Within TASK, V_O+NH near the interface of amorphous La$_{2}$O$_{3}$ on amorphous SiO$_{2}$ (0.5 Å from interface 1 on the amorphous La$_{2}$O$_{3}$ side) (remark: one site in one model; the glass itself may hold the carrier; the passivant doesn't stay bonded at the defect; includes a wider rearrangement of the stack; involves a charge at which the stack's own anions bond to each other; an unsure charge correction; its depth differs with its charge; the same calculation in HSE06 missed its lab check) is found to have a transition level above valence band of amorphous La2O3 (+5/+3) of 0.75 eV.